Calculated properties

Q: What does GFN1-xTB (tight binding) give for trigonal SnGe7 in P3m1, #156 (biaxially strained by +3% in the (0001) plane, cell otherwise fixed)?
A: The energy relative to the unstrained cell is 19.18 meV/atom and the mean in-plane stress, positive in tension is 3.760 GPa.